Simulation summary

compound; case; functional; remark; log10 of the forward rate constant in s⁻¹ (200 °C); log10 of the forward rate constant in s⁻¹ (300 °C); log10 of the forward rate constant in s⁻¹ (400 °C); log10 of the reaction probability per collision from the gas (300 °C, if the layer doesn't block it)
reaction Ru(tmm)(CO)3* → Ru(CH2C(CH)CH2)(CO)3* + H* on Ru(0001) precovered with 3.1 tmm per nm²; 1.59 nm² cell, tmm: trimethylenemethane; harmonic transition-state theory on r²SCAN+rVV10//rev-vdW-DF2; "the same calculation in rev-vdW-DF2 missed its lab check on clean surfaces' barriers; may be too fast, as any rise to the separated fragments isn't counted"; 4.6; 5.5; 6.3; -6.9